Computed values

* ZrSSe(S-Zr-Se)/GaSe in AbbA BaC stacking, ZrSSe on top and its atoms listed from the bottom, stacking sequence read from the bottom up, capital letters denote anions, lattice-matched by strain: rev-vdW-DF2 (remark: not checked against measurements; sensitive to the choice of valence shells) interlayer separation measured between the facing planes of atoms 3.138 Å
* GaN in P6_3mc, no. 186, periodically ordered alloy containing 1 Sc_Ga per 6 Ga lattice sites, hexagonal wurtzite, P31m-symmetric Ga5ScN6 cell with no net charge, shear deformation in the (10-10)[-12-10] system, otherwise stress-free: r2SCAN volume strain ε_V under 1.4% applied shear strain 0.0 %, volume strain ε_V under 3.5% applied shear strain 0.0 %, volume strain ε_V under 7% applied shear strain -0.2 %, volume strain ε_V under 10.5% applied shear strain -0.3 %, volume strain ε_V under 14% applied shear strain -0.7 %, volume strain ε_V under 17.5% applied shear strain -1.2 %
* AlN(0001), with OH on three in four of the top Al atoms and H2O on the rest, Al atom (bonded to 3 Cl, and to 3 O of the surface) of intact adsorbed AlCl3, coverage 1.00 per nm²: HSE06 ΔSCF on r2SCAN+rVV10 geometries (remark: its lab check passed, but had no case like this; the slab has an unscreened polarization field; the surface is metastable, as it has a lower form; the slab's own field lowers the top's lines by roughly 0.55 eV against the substrate's; its calibration, in a metal, may not carry over; a bond of the surface opens) binding energy E_b of the aluminum 2p3/2 level with respect to the vacuum level of the surface without adsorbates (calibrated to one measured line) 79.27 eV
* fcc Ir Σ3(111)[1-10] symmetric tilt GB (coherent twin) with W solute, taking the place of iridium atoms, 5.21 solute atoms per square nanometre: r2SCAN + Landauer transport (remark: this method missed its lab check on pure metals' clean boundaries; may not be converged) segregation-induced change in GB specific resistance 0.318 fΩ m², specific resistance 0.416 fΩ m², R̄ 44.1 %, Landauer conductance per unit area 1.059 ×10¹⁵ S/m²
* monoclinic ZrO2, Mg-C pair (Mg_Zr–C_O), charge -1, spin 1/2, on the O site with 3 Zr at a mean 2.09 Å, about C1 symmetry, nucleus: O with 4 Zr at 2.05 to 2.28 Å, 2.59 Å from the atom with the most spin: HSE06 (remark: this charge is never the stable one) isotropic hyperfine parameter a for ¹⁷O -12.8 MHz, ¹⁷O anisotropic HFCC A_aniso (A∥ = A_iso + 2A_aniso) -3.06 MHz, ¹⁷O NQCC -1.08 MHz, EFG asymmetry (V_xx − V_yy)/V_zz 0.59, local spin population from Voronoi analysis 0.020 electrons, PAW-sphere s spin population of the atom 0.001 electrons
* gas-phase dissociative electron attachment e⁻ + HfCl2(OiPr) → HfCl2 + OiPr⁻: CCSD(T)//ωB97X-D3(BJ) (remark: not checked against measurements; spin-contaminated) thermochemical threshold at 0 K 3.56 eV
* gaseous SF3, name: sulfur trifluoride: G0W0@ωB97X-D3(BJ)//ωB97X-D3(BJ) (remark: not checked against measurements) binding energy of the occupied level numbered 1 from the HOMO, degenerate sets counted once 11.4 eV, binding energy of the occupied level numbered 2 from the HOMO, degenerate sets counted once 13.0 eV, binding energy of the occupied level numbered 3 from the HOMO, degenerate sets counted once 13.6 eV, binding energy of the occupied level numbered 4 from the HOMO, degenerate sets counted once 15.2 eV, binding energy of the occupied level numbered 5 from the HOMO, degenerate sets counted once 15.6 eV, binding energy of the occupied level numbered 6 from the HOMO, degenerate sets counted once 15.9 eV
* ZrSi2 in Cmcm, no. 63, diffusion of interstitial O: PBEsol on rescaled r2SCAN geometries (remark: not checked against measurements; an unconverged hop may be higher) migration barrier for 3D diffusion without ZPE correction 1.17 eV, energy barrier to diffusion in 3D with zero-point vibrational energy from r2SCAN 1.15 eV
* SnF4(001), ligand transfer F* + BCl3 → Cl* + BFCl2, which hands Cl to a top Sn atom (originally bonded to 6 F; already with 2 Cl in place of as many F), simulation cell with a 1.65 nm² cross-section parallel to the surface: transition-state theory on HSE06-D3(BJ)//r2SCAN+rVV10 (remark: r2SCAN+rVV10 missed its lab check on barriers) log10 of the pseudo-first-order rate constant in s⁻¹ per free site, from the gas at 1 Torr and 150 °C -5.3, log10 of the pseudo-first-order rate constant in s⁻¹ per free site, from the gas at 1 Torr and 250 °C -4.2, log10 of the pseudo-first-order rate constant in s⁻¹ per free site, from the gas at 1 Torr and 350 °C -3.4, log10 k_ads→TS (s⁻¹) at 150 °C, adsorbed state as reactant 2.2, log10 k_ads→TS (s⁻¹) at 250 °C, adsorbed state as reactant 3.8, log10 k_ads→TS (s⁻¹) at 350 °C, adsorbed state as reactant 5.0
* reaction Mo((CH3)3CN)2Cl2* → Mo((CH3)3CN)Cl2* + (CH3)3CN* on Mo(110) precovered with 9.1 CO per nm², 1.75 nm² of surface per periodic cell: harmonic transition-state theory on RPBE//rev-vdW-DF2 (remark: the barrier may be far too high, as the path may not begin at the reactant's lowest pose; the surface itself rearranges; the layer rearranges into a higher form than its reference, and a lower one may exist; any barrier to entering the layer is left out; only an estimate, as no saddle converged; may be too fast, as any rise to the separated fragments isn't counted) log10 of the reactive sticking coefficient at 300 °C, neglecting site blocking by the layer -37.7
* amorphous In-Ga-Zn oxide (In:Ga:Zn = 2:3:1), O atom (bonded to 3 In and 1 Ga; 2.55 Å from the defect) at an O vacancy holding one H (charge +1; as H on metal; the missing O was bonded to 3 In and 1 Ga; nearest metals In at 2.3 Å, In at 2.4 Å, Ga at 2.4 Å, In at 2.5 Å and Ga at 2.8 Å): HSE06 on r2SCAN geometries (remark: such values missed their lab check; a learned potential made the glass) ¹⁷O quadrupole coupling C_Q (eQV_zz/h) 2.91 MHz
* gas-phase formation of Al(C2H5)2Cl and Zn(C2H5)Cl from Al(C2H5)Cl2 and Zn(C2H5)2 via ligand exchange: collision-limit rate theory on r2SCAN-D4//ωB97X-D3(BJ) (remark: not checked against measurements; no saddle was found, and the real rate may be far lower) log10 of an upper limit on the rate constant (cm³ molecule⁻¹ s⁻¹) at 100 °C in the high-pressure limit -9.9, log10 of an upper limit on the rate constant (cm³ molecule⁻¹ s⁻¹) at 200 °C in the high-pressure limit -10.0, log10 of an upper limit on the rate constant (cm³ molecule⁻¹ s⁻¹) at 300 °C in the high-pressure limit -10.0, log10 of an upper limit on the rate constant (cm³ molecule⁻¹ s⁻¹) at 400 °C in the high-pressure limit -9.9
* α-cristobalite SiO2(101) with a single-silanol density of 4.9 nm⁻², reaction O-H* + SnEt4 → O-SnEt3* + C2H6 (first ligand exchange), calculated in a cell of 1.63 square nanometers: HSE06-D3(BJ)//r2SCAN+rVV10 (remark: not checked against measurements) adsorption energy prior to reaction (negative values indicate binding) -0.77 eV, E(separated products) − E(separated reactants) -1.47 eV, ΔE from infinitely separated reactants to infinitely separated products for the best of the sites tested -1.52 eV, energy of the adsorbed products relative to the separated reactants, prior to desorption -1.81 eV, ΔE_des (gaseous product) 0.33 eV
* O vacancy with added 2 F near the interface of SiO2 on Si(001) (model 2), distance from interface 1 into the amorphous SiO2: 1.4 Å: r2SCAN (remark: one site in one model; not checked against measurements) binding energy (positive if bound) relative to 2 separate atoms of interstitial F 5.4 Å into the amorphous SiO2 (Fermi level at the VBM of Si) 4.35 eV, binding energy (positive if bound) relative to 2 separate atoms of interstitial F 5.4 Å into the amorphous SiO2 (Fermi level at mid-gap of Si) 3.59 eV, binding energy (positive if bound) relative to 2 separate atoms of interstitial F 5.4 Å into the amorphous SiO2 (Fermi level at the CBM of Si) 2.84 eV
* inward hopping of H at the Si termination of TaSi2(10-12), 1.0 H atoms/nm², from the lowest-energy site within 2.15 Å below the surface to the lowest-energy site at a depth of 2.15–4.3 Å: r2SCAN+rVV10 on rescaled rev-vdW-DF2 geometries (remark: not checked against measurements; not the effective barrier, as the route passes a lower minimum that would trap the atom) saddle-point energy relative to the initial site, ZPE not included 0.52 eV
* cleavage of the Si-H bond of Si(OSiH3)2(SiH3)-H by H2O with H3PO4 assistance in water (model of the native oxide of Si), 3 additional explicit water molecules, 1 M etchant, associative pathway, not the lowest path found: ωB97M-V/C-PCM//B3LYP-D4 (remark: this method missed its lab check) Gibbs energy of activation at 25 °C taken as the largest increase from the reactants or any preceding minimum 109.2 kJ mol⁻¹
* Sc,H-codoped polar orthorhombic HfO2 (Pca2₁) with Sc on 6.25% of cation sites and H on 3.12% of anion sites, zero stress, single Hf30Sc2O62H2 SQS, single domain, axis 1 ∥ long axis, axis 3 ∥ P (fluorite reference): r2SCAN (remark: not checked against measurements) d33 -1.3 pm/V, d31 -3.5 pm/V, d32 -1.9 pm/V, d15 -3.2 pm/V, d24 5.9 pm/V, effective d33,f of a film clamped by its substrate, along c -2.81 pm/V
* homogeneous gas-phase reaction of the V(N(CH3)2)4 precursor with SiH4 (silylated product V(N(CH3)2)3(SiH3), byproduct HN(CH3)2): ωB97X-D3(BJ) S(products) − S(reactants) at 298 K and 1 bar 55.6 J/(mol K), ΔZPE of reaction 9.6 kJ mol⁻¹
* gaseous YH(NEtMe)2⁻, doublet, anion of: bis(ethylmethylamido)hydridoyttrium: ωB97X-D3(BJ) lowest Hirshfeld spin population on one ethylmethylamido ligand 0.05, highest Hirshfeld spin population on one ethylmethylamido ligand 0.07
* TiC in Fm-3m, no. 225, diffusion of interstitial Ta: PBEsol on r2SCAN geometries (remark: not checked against measurements) energy of the true interstitial relative to the lowest-energy configuration, in which it occupies a host site 2.90 eV
* reaction Al(Me-amd)(CH3)2* → Al(CH3)2* + Me-amd* on Al/Cu-terminated η2-CuAl(001) (axes b < c < a), Me-amd: N,N'-dimethylacetamidinate: optB88-vdW//rev-vdW-DF2 (remark: this method puts whole depositions too far uphill) reaction energy at infinite separation of the adsorbed species 0.04 eV
* hydroxylated wurtzite ZnO(0001) with a bridging OH density of 5.6 × 10¹⁴ cm⁻², surface O atom (bonded to H and Zn, and to O of the adsorbate; donating an H bond to O; 0.5 Å above the adsorbate-free surface's top heavy atom) beside adsorbed atomic O, coverage 0.92 × 10¹⁴ cm⁻²: r2SCAN on r2SCAN+rVV10 geometries (remark: the slab has an unscreened polarization field; a bond of the surface opens) net Bader charge of the oxygen atom in the ground state -0.76 e
* subsurface S interstitial in Si-terminated RhSi(011) with the MnP structure, in the b < a < c setting, S surface density 1.3 atoms/nm², most stable site in the first 2.15 Å below the surface: r2SCAN+rVV10 on rescaled rev-vdW-DF2 geometries (remark: the same calculation in rev-vdW-DF2 missed its lab check on pure metals; metastable, as a structure with a displaced host atom lies over 1 eV lower) absorption energy (S referenced to gas-phase H2S − H2, negative = exothermic) 2.96 eV, energy relative to the adsorbed state S* 4.00 eV
* reactant complex of the gas-phase ligand exchange Sc(acac)3 + AlH3 → ScH(acac)2 + AlH2(acac), singlet; acac: acetylacetonate: ωB97X-D3(BJ) d(Al–O) for the bond formed by the reaction 1.95 Å, bond order (Mayer) of the Al–O bond formed on going from reactants to products 0.47
* the gas-phase abstraction Sn(CH3)4 + F → Sn(CH2)(CH3)3 + HF: ωB97X-D3(BJ) Hirshfeld partial charge on the Sn atom of the first product 0.51 e, r_F–H (new bond in product 2) 0.93 Å, Mayer bond order (MBO) of the newly formed F–H bond in the second product 0.97, net charge on F in the second product from Hirshfeld population analysis -0.22 e
* gas-phase reaction CH2CHNCCH2 → CH2CNH + C2H2: rev-vdW-DF2//PBE0-D3(BJ) (remark: the same calculation in ωB97M-V missed its lab check on main-group barriers) ΔH‡_298 (single step) 318.5 kJ mol⁻¹
* InGaZnO4 (space group R3m) with 6.25% Sc substitution on the Zn sublattice (7.7×10²⁰ cm⁻³), layered Ga/Zn ordering, periodically repeated neutral impurities, r2SCAN lattice of the pure host crystal, spin-orbit coupling not included: r2SCAN (remark: the same calculation in HSE06 missed its lab check) ΔE_BM (pristine host, rigid-band model, equal electron density) 1.005 eV, optical effective mass m*_opt from rigidly filling the undoped host's conduction band with as many electrons 0.391 m₀, unscreened plasma energy of the undoped host in the rigid-band approximation at the same electron concentration 1.64 eV
* HfSiO4 in the amorphous state, reaction Si-O + CH3OH → Si-OCH3 + H-O of one molecule with one Si-O bond, arithmetic mean across 3 typical bonds: PBE0-D3(BJ) on r2SCAN+rVV10 geometries (remark: barely checked against measurements; a learned potential made the glass; probably about 0.2 eV too low, to judge by coupled cluster on molecules; the search is unsure in glasses with a metal; at some sites the attacked bond doesn't fully break; at some sites a higher saddle may lie on the way; at some sites it includes the molecule's move from another atom, where it may react more easily) E_act with respect to the molecule's most favorable state next to the bond 1.62 eV
* Si–Ge bond cleavage in SiH2(GeH3)-GeH3 (a cluster model of SiGe) by HF together with H3O⁺ in aqueous solution, 3 additional explicit water molecules, 1 M preassociated etchant, associative pathway: PBE0-D3(BJ)/SMD//B3LYP-D4 (remark: this method missed its lab check; the change with temperature is unreliable; ωB97M-V's barriers for Ge and SiGe are far above those from measured etch rates) decadic logarithm of the Eyring–Polanyi rate per bond in s⁻¹ at 80 °C with the pre-formed etchant complex at 1 mol dm⁻³ -9.3
* C in Fd-3m, Al on C's site next to Sn on C's site, in its lowest form at each charge: r2SCAN minimum principal component of the elastic dipole tensor, charge state +1, Fermi level at the valence band maximum (positive for expansion) 35.3 eV, elastic dipole P_mid (intermediate eigenvalue, positive for outward expansion of the crystal), charge +1, E_F = VBM 78.2 eV, largest elastic dipole eigenvalue at charge +1, Fermi energy at the valence-band maximum (positive if the lattice expands) 78.2 eV
* gaseous TiOI2, name: diiodooxotitanium: binary-encounter-Bethe (BEB) theory on G0W0 levels//ωB97X-D3(BJ) (remark: not checked against measurements) Maxwellian-averaged ionization rate coefficient at an electron temperature of 2 eV 6.6e-16 m³/s, Maxwellian-averaged ionization rate coefficient at an electron temperature of 3 eV 5.1e-15 m³/s, Maxwellian-averaged ionization rate coefficient at an electron temperature of 5 eV 3e-14 m³/s, Maxwellian-averaged ionization rate coefficient at an electron temperature of 10 eV 1.3e-13 m³/s
* diamond cubic Si in Fd-3m, interstitial Ru, net spin 1 μB at charge +1 and 2 μB at charge 0: HSE06 + one-dimensional multiphonon theory (remark: from an extrapolated curve; other routes probably dominate; such values missed their lab check badly, and real capture can be far faster) hole capture cross-section σ_p at 300 K via direct multiphonon emission, defect charge q = 0 before capture 4.9e-18 cm², hole capture cross-section σ_p at 150 K via direct multiphonon emission, defect charge q = 0 before capture 3.6e-18 cm², hole capture cross-section σ_p at 450 K via direct multiphonon emission, defect charge q = 0 before capture 5.7e-18 cm², direct multiphonon rate coefficient for hole capture at T = 300 K into the defect with initial charge q = 0 7.6e-11 cm³/s, activation energy of the hole capture cross section near 300 K for charge state 0 0.01 eV